DFT results

Q: What does r²SCAN+rVV10 give for an isolated slab with 6 metal-atom layers built from bulk ferroelectric Pca21 HfO2 in the (100) orientation (polar c direction, nothing adsorbed, each 51 Å² 1×2 cell with 1 O vacancy and 1 Ca in place of Hf, Ca in the second cation plane from the top) (remark: not checked against measurements; includes a move of the O vacancy to the surface)?
A: The energy of solution per Ca ion, rock-salt CaO taken up, monoclinic HfO2 given off is 0.649 eV per Ca and the vacuum-level step change ΔΔE_vac (doped minus undoped, dopant side minus opposite side) is -0.16 eV.